Within DFT-PBEsol, PtCo8 (I4/mmm) is found to have a net magnetization of 1.50 Bohr magnetons per atom. Within OFR2, TiHf2VO8 (C222) (+2% biaxial strain in the (100) plane) is found to have a net magnetization of 0.08 Bohr magnetons per atom. Mg3HfTi2Ag6 (Cmmm) (-2% uniaxial strain along [100]) was studied in DFT-HSE06, where its net magnetization equals 0.28 Bohr magnetons per atom. EuMg2La (Fm-3m) was studied in DFT-HSE06, where its net magnetization equals 1.86 Bohr magnetons per atom.